Simulation summary

Task: estimate the DFT-r2SCAN result for an O atom (bonded to 1 Ga and 3 Zn; 2.56 Å from the defect) at an O vacancy (charge +2; the missing O was bonded to 1 In, 1 Ga and 1 Zn; nearest metals Zn at 1.7 Å, In at 2.1 Å, Ga at 2.9 Å, Zn at 3.2 Å and Zn at 3.5 Å) in amorphous InGaZnO₄ cooled from the melt at 270 K/ps (remark: such values missed their lab check; a learned potential made the glass; includes a lasting rearrangement of the glass).
Answer: quadrupole coupling C_Q of ¹⁷O 1.36 MHz and field-gradient asymmetry η 0.72